First-principles data

Compound, Space group, Theory, Bulk modulus [GPa]
HfTaN3, R3c, r²SCAN, 250